Calculated properties

NiCo₂Si₂ [No. 51]; GGA-PBEsol; power reflection coefficient at 589 nm 53.22 %; n(589 nm) 2.365; extinction coefficient at 589 nm 2.983; n(193 nm) 2.117; extinction coefficient at 193 nm 2.461
Ti5Co4Al [P4/mmm]; r2SCAN meta-GGA; power reflection coefficient at 589 nm 49.21 %; n(589 nm) 4.160; extinction coefficient at 589 nm 2.478; n(193 nm) 1.217; extinction coefficient at 193 nm 2.228
PdIn [No. 221], +1.2% (110) biaxial strain; GAM; power reflection coefficient at 589 nm 49.71 %; n(589 nm) 2.097; extinction coefficient at 589 nm 2.662; n(193 nm) 1.233; extinction coefficient at 193 nm 2.079
Cu₂SiSe₃ [No. 8], Cm-ordered, unlike-pair fraction 50%; optB86b-vdW; power reflection coefficient at 589 nm 33.63 %; n(589 nm) 3.271; extinction coefficient at 589 nm 1.213; n(193 nm) 1.896; extinction coefficient at 193 nm 2.018